LDA run on CaCo2O4 in Fd-3m finished: density = 5.175 g/cm³, mean distance to the nearest neighbour = 1.935 Å, lattice constant a = 8.290 Å, shortest distance from Co to another atom = 1.905 Å
PBE run on delta-TiN, -1% biaxial strain parallel to (001) finished: density = 5.436 g/cm³, mean distance to the nearest neighbour = 2.104 Å, shortest distance from N to its first shell of neighbours = 2.104 Å, longest distance from N to its first shell of neighbours = 2.134 Å, strain normal to the (001) plane = 0.396 %; vs experiment: unstrained TiN (cubic, Fm-3m): density = 5.4 g/cm³ (293 K)
r2SCAN+D3(BJ) run on ordered WNbS3.5Se0.5 in No. 6 finished: density = 6.239 g/cm³, mean distance to the nearest neighbour = 2.427 Å, lattice constant a = 5.674 Å, lattice constant b = 3.269 Å, lattice constant c = 12.30 Å, β of the conventional cell = 90.11 °
PBEsol run on AgWO3 in Pm-3m finished: density = 9.545 g/cm³, mean distance to the nearest neighbour = 2.109 Å, lattice constant a = 3.895 Å, mean distance from the Ag site to its 12 nearest neighbours = 2.754 Å
PBE+D3(BJ) run on SnVS3Se in No. 156 finished: density = 4.708 g/cm³, mean distance to the nearest neighbour = 2.501 Å, lattice constant a = 3.522 Å, lattice constant c = 11.32 Å, mean distance from the V site to its 6 nearest neighbours = 2.422 Å
PBE run on ordered K0.5Rb0.5Au in No. 225 finished: density = 6.190 g/cm³, mean distance to the nearest neighbour = 3.561 Å, lattice constant a = 8.225 Å, mean distance from the K site to its 8 nearest neighbours = 3.561 Å
PBEsol run on Sn3SSe2 in No. 71 finished: density = 5.939 g/cm³, mean distance to the nearest neighbour = 2.914 Å, lattice constant a = 4.159 Å, lattice constant b = 5.890 Å, lattice constant c = 12.47 Å, mean distance from the Sn site to its 6 nearest neighbours = 2.942 Å
PBE run on CdF2 in No. 136 finished: density = 5.198 g/cm³, mean distance to the nearest neighbour = 2.257 Å, lattice constant a = 5.201 Å, lattice constant c = 3.552 Å, mean distance from the Cd site to its 6 nearest neighbours = 2.269 Å; vs experiment: CdF2 (Fm-3m): density = 6.39 g/cm³
PBEsol run on LiCu2Lu in No. 225 finished: density = 7.974 g/cm³, mean distance to the nearest neighbour = 2.754 Å, lattice constant a = 6.361 Å, mean distance from the Li site to its 8 nearest neighbours = 2.754 Å
LDA run on HfTaCN in No. 160 finished: density = 14.48 g/cm³, mean distance to the nearest neighbour = 2.208 Å, lattice constant a = 3.147 Å, lattice constant c = 15.46 Å, mean distance from the Hf site to its 6 nearest neighbours = 2.245 Å
PBE run on BiCuRb2Cl6 in No. 123 finished: density = 3.576 g/cm³, mean distance to the nearest neighbour = 2.777 Å, lattice constant a = 5.391 Å, lattice constant c = 10.48 Å, mean distance from the Cu site to its 6 nearest neighbours = 2.635 Å
PBEsol run on Ir7Ti4Ge6 in No. 229 finished: density = 12.88 g/cm³, mean distance to the nearest neighbour = 2.567 Å, lattice constant a = 7.982 Å, mean distance from the Ir site to its first shell of neighbours = 2.501 Å